Within PBEsol+D3(BJ), Al1 As3 Ga2 [P6_3mc] is found to have an orientationally averaged effective hole mass (harmonic average) of 0.158 m0.